Simulation summary

r2SCAN+U gives Mg10Mn2V3O15 (space group Cm) an atomic volume of 9.7 Å³ per atom.
r2SCAN+D4 gives Bi2SbSe3 (space group P-3m1) a ρ of 7.20 g cm⁻³, an energy relative to competing phases of 5 meV per atom and a density of states at the Fermi energy of 0.04 per eV per atom.
r²SCAN gives PdPt9 (space group P4/m) an atomic volume of 15.2 Å³ per atom.
DD-r2SCANH with spin-orbit coupling gives Li2MgCdHfO5 (space group C2) a DD-r²SCANH Eg(min. direct) − Eg(fundamental) of 0.00 eV.